1. FeCo2S4 in No. 141, neutral cobalt-site vacancy, 28-atom supercell, referenced to the pure elements: AM05 (remark: doubtful: it includes the strain energy of another functional's geometry) defect formation energy 1.83 eV
2. IrZn8 in I4/mmm, (100) surface, 16.3 Å film: vdW-DF-cx (remark: doubtful: it includes the strain energy of another functional's geometry) surface energy 1.72 J/m^2
3. La2PtAu3Al4 in No. 115, neutral antisite gold on the lanthanum sublattice, calculated in a cell of 30 atoms: r2SCAN meta-GGA average outward displacement of the defect's nearest neighbors -0.005 angstrom, greatest distance moved by any host atom 0.140 angstrom
4. HfIrCu4 in No. 216, neutral hydrogen at an interstitial site, calculated in a cell of 24 atoms: r2SCAN meta-GGA greatest distance moved by any host atom 0.121 angstrom
5. MoAs2 (molybdenum diarsenide) in No. 36, (010) surface, d_slab = 11.7 Å: MS1 workfunction 4.75 eV
6. Ag2Te2S in No. 12: vdW-DF2 DOS near EF (about ±0.2 eV) 0.435 states/eV per atom
7. Ta2WMo3N4 in P4mm, (110) surface, 4.2 Å film: GGA-PBEsol workfunction 3.77 eV
8. Ti2CuAl3 in P63/mmc, (10-10) surface, 4.4 Å film: GGA-PBEsol workfunction 4.18 eV
9. Ba2Ir3O9 in No. 197, barium-site lanthanum, 1 in every 4 substituted: GGA-PBEsol DOS near EF (about ±0.4 eV) 0.579 states/eV per atom
10. Ca2Pd3AuGa4 in C222, Sn substituting for Ga (site 2 of 3), 1 in 12: OFR2 (remark: doubtful: the cells may differ in a second way, such as a distortion that only some of them made, so their differences needn't come from the stated change) DOS near EF (about ±0.4 eV) 0.495 states/eV per atom
11. SrCu2O2 in I41/amd, Ca substituting for Sr, 1 in 6: r2SCAN meta-GGA a-axis lattice constant 5.425 angstrom, c-axis lattice parameter 9.739 angstrom, ⟨dNN⟩ (dopant site, 6-fold coordination) 2.503 angstrom, change in average atomic volume -1.802 %
12. Li2O (dilithium oxide) in No. 225, (110) surface, d_slab = 11.3 Å: vdW-DF3-opt1 (remark: doubtful: it includes the strain energy of another functional's geometry) surface energy 1.15 J/m^2
13. Ga3Al5P7As in No. 160, gallium-site zinc (site 1 of 3), 1 in every 9 substituted: HSE06 hybrid DFT calculated energy of the lowest unoccupied state relative to the highest occupied state 0.000 eV
14. Pd5Ni2 in No. 139, (100) surface, d_slab = 4.0 Å: MEAM (force field) surface energy 1.70 J/m^2
15. ordered Sn0.25Ge0.75 in No. 10, (100) surface, 13.6 Å layer with hydrogen surface passivation: r2SCAN meta-GGA (remark: doubtful: a label or description may not fit the structure that was computed) IP 4.41 eV
16. Mg2Cu3Ge in R-3m, Si substituting for Ge, 1 in 4: r2SCAN meta-GGA DOS near EF (about ±0.4 eV) 0.245 states/eV per atom
17. Ti2RhC in R-3m: r²SCAN-L DOS near EF (about ±0.4 eV) 0.672 states/eV per atom
18. L12-ordered AgCu3, neutral silver-site vacancy, 32-atom cell, Ag-rich growth conditions: MACE-MPA-0 (machine-learned potential) defect formation energy 0.99 eV
19. MgHg2SSe2 in No. 36, (010) surface, d_slab = 3.6 Å: HSE12s E_vac − E_CBM 3.72 eV
20. W2Fe3P in No. 194, (10-10) surface, d_slab = 8.2 Å: HSE06 hybrid DFT (remark: doubtful: it includes the strain energy of another functional's geometry) surface energy 2.95 J/m^2
21. Cd2Zn2Se3Te in C2, Bi substituting for Te, 1 in 4: DD-r²SCANH (remark: doubtful) calculated maximum gap around the Fermi energy 0.657 eV, M_tot per cell 1 μB
22. BaSr2V2O8 in R3m: r2SCAN meta-GGA volume 14.8 Å³/atom
23. SbTeBr in No. 156, two-dimensional structure, 1 layer thick: N12 calculated direct band gap 1.823 eV
24. BaIrNiAs2 in No. 119, neutral nickel-site vacancy, calculated in a cell of 25 atoms: DFT-LDA DOS near EF (about ±0.4 eV) 0.785 states/eV per atom
25. WIr2Ga in No. 123, (110) surface, d_slab = 6.0 Å: r2SCAN meta-GGA nearest-neighbor distance averaged over all atoms 2.589 angstrom, film thickness t from the outermost nuclear positions 4.785 angstrom, minimum distance between any two atoms 2.533 angstrom
26. CdS (cadmium monosulfide) in No. 136, (101) surface, d_slab = 10.7 Å: GGA-PBEsol E_vac − E_CBM 4.35 eV; vs experiment: CdS (P63mc): electron affinity = 4.5 eV (approximate value)
27. Ca6Pd2Ge in No. 157, neutral palladium-site vacancy, calculated in a cell of 27 atoms: HSE06 hybrid DFT DOS near EF (about ±0.4 eV) 0.467 states/eV per atom
28. PdCu8 in No. 139, (100) surface, d_slab = 15.3 Å: HISS (remark: doubtful: it includes the strain energy of another functional's geometry) surface energy 1.56 J/m^2
29. Y2ScAu in Imm2, (100) surface, 7.1 Å film: r2SCAN meta-GGA workfunction 3.16 eV
30. Ti4Fe4CoIr3In4 in No. 215: r2SCAN meta-GGA (remark: doubtful: the cell and its end members may not have kept one structure) mixing enthalpy with respect to F-43m TiFeIrIn and F-43m TiFeCoIn -28.65 meV atom⁻¹
31. FeCoPt2 in No. 139, (100) surface, d_slab = 5.7 Å: HSE06 hybrid DFT (remark: doubtful: it includes the strain energy of another functional's geometry) surface energy 2.23 J/m^2
32. Co2Pd5Ni4 in P2/m: N12 DOS near EF (about ±0.4 eV) 1.341 states/eV per atom, spin polarization around the Fermi energy -50.21 %, highest spin magnetic moment among all atomic sites 1.763 μB